We ran Boltzmann equation in r²SCAN, with Cd's mass set to 200.6 on Cu2CdSiTe4 (I-4) (temperature: 300, mass of: Cd, mass: 200.6) and found that its share of κ_lat due to interband phonon tunnelling at 300 K (r2SCAN, Boltzmann equation, mass substitution on one element) is 2.43 %, its relative weight of four-phonon processes in the scattering of heat-conducting phonons at 300 K after changing the mass of one atomic species (r2SCAN Boltzmann transport) is 11.9 %, its mean free path above which phonons carry half of the heat at 300 K (Boltzmann transport equation, r²SCAN, altered mass for one element) is 104.8 nm, its lattice thermal conductivity along the a axis at 300 K from the Boltzmann transport equation in r2SCAN with the atomic mass of one element changed is 2.93 W/(m K), its r2SCAN lattice thermal conductivity κ_lat in the b direction at 300 K from the Boltzmann transport equation with one element's mass altered is 2.93 W/(m K) and its phonon thermal conductivity in the c direction at 300 K from the BTE with r2SCAN force constants and one element assigned a different mass is 2.57 W/(m K).
We ran r2SCAN on Cu2MgGeTe4 (I-42m) and found that its calculated density is 5.36 g cm⁻³, its decomposition energy ΔEd (compound minus competing phases) is 28 meV per atom and its cohesive energy is 3.14 eV/atom.
When ordered BeTe0.5Se0.5 (I-42d) (compare: mixture) is calculated with RPBE against the same mixture relaxed again, the RPBE formation energy with respect to the mixture of competing phases is 26 meV per atom.
We ran the study of a defect (r²SCAN, against HSE06's band edges) on La_{Sr} in SrSnS3 (Pnma) and found that its E_form (mid-gap Fermi level, growth conditions favoring the defect) is -0.26 eV.
When Ba15O14 (R-3m) is calculated with r2SCAN, the plasma frequency anisotropy ωp,mid/ωp,max along the principal axes is 1, the fraction of incident solar radiation absorbed by a flat surface is 88 %, the quasi-static Q_LSPR (−ε1/ε2) at 1550 nm is 0.00, the reflectance R at λ = 1550 nm is 18 % and the reflectance contrast between polarisations at 1550 nm is 7 points.
When Zr12O23 (P1) (gap: G0W0, wavelength: 230, thickness: 500) is calculated with G₀W₀@r²SCAN, the calculated target G0W0 bandgap for the scissors-shifted spectrum is 2.51 eV and the calculated G0W0 band gap is 2.51 eV.
We ran r²SCAN+rVV10 on ThTe (Fm-3m) and found that its calculated density is 9.58 g cm⁻³, its decomposition energy ΔEd (compound minus competing phases) is 99 meV per atom, its cohesive energy is 5.61 eV/atom and its DOS(EF) is 0.79 per eV per atom. Measurements on ThTe (CsCl type, Pm-3m) find a density of 10.61 g/cm³ (X-ray density).
When In3Te4 (R-3m) is calculated with r²SCAN+rVV10, the ΔHf is -0.40 eV/atom.
We ran HSE06 on sapphire (Al2O3) (temperature: 300, grain: 20) and found that its BTE-predicted c-direction phonon thermal conductivity κph at 300 K in HSE06 is 38.65 W/(m K). As measured, it has a thermal conductivity of 0.4 W/(cm K) (sapphire, single crystal, along c, 300 K).
We ran r²SCAN+rVV10 on Ba5Bi3 (P63/mcm) and found that its ΔHf is -1.16 eV/atom.
When Ac2HPO2 (Cm) is calculated with r²SCAN+D4, the ΔHf is -2.50 eV/atom.
When Sc4NbV3Ir8Sb8 (P-4) is calculated with r2SCAN, the calculated density is 10.30 g cm⁻³, the decomposition energy ΔEd (compound minus competing phases) is 1 meV per atom and the cohesive energy is 5.58 eV/atom.
When Mn4FeAl5Si5 (I4mm) is calculated with r2SCAN, the calculated density is 5.13 g cm⁻³, the decomposition energy ΔEd (compound minus competing phases) is 31 meV per atom, the cohesive energy is 4.20 eV/atom and the DOS(EF) is 0.07 per eV per atom.
When ordered In0.5Ga0.5Pb (P4/nmm) is calculated with r2SCAN, the calculated density is 9.08 g cm⁻³, the cohesive energy is 2.66 eV/atom and the DOS(EF) is 0.503 per eV per atom.
We ran r2SCAN on the (102) surface of Fe2Co (I4/mmm) and found that its vacuum work function is 4.46 eV.
We ran r2SCAN on AgHgZnInSeS3 (P1) and found that its compression modulus is 61 GPa.
When Ba6SrZr(BO3)6 (R-3) is calculated with HSE06 (remark: with a line 100% as strong at 1155 cm⁻¹), the HSE06 frequency of the most intense IR mode is 1318 cm⁻¹.
When TlCu3S2 (Pbcn) is calculated with r2SCAN, the shear modulus G is 10 GPa and the E is 28 GPa.
When OF2 (Aea2) is calculated with r²SCANh, the net magnetic moment μ is 0.00 μB/atom.
We ran r2SCAN on NaPb2IO6 (Fm-3m) and found that its net magnetic moment μ is 0.00 μB/atom.
We ran r²SCAN's bands fitted to HSE06's (with spin-orbit coupling) on ordered Cd0.5Zn0.5As2 (P41) (temperature: 900, bands: hse06, doping: 19) and found that its HSE06+SOC band gap of the bands used (negative for band overlap) is 1.56 eV.
We ran r²SCAN+rVV10 on Ca3YSe3I (Pm-3m) and found that its calculated bandgap is 0.00 eV.
When hexagonal delafossite YCuO2 (temperature: 300) is calculated with HSE06, the BTE-predicted c-direction phonon thermal conductivity κph at 300 K in HSE06 is 37.62 W/(m K).
When Ta9IrSb2 (P-4m2) is calculated with r²SCAN+rVV10, the compression modulus is 219 GPa.